First-principles data

- CsSbO3 (R-3): r2SCAN+rVV10 bulk modulus 48 GPa
- Sc4AuCd3 (P4/mmm): r2SCAN meta-GGA shear modulus 37 GPa, Young's modulus 96 GPa